Computed values

- Zr3NbC4 (space group Cmmm), B dopant on a C site (BC) (next to 2 Nb and 4 Zr), 12.5% B: DFT-LDA density of states within about 0.4 eV of the Fermi level 0.215 states/eV per atom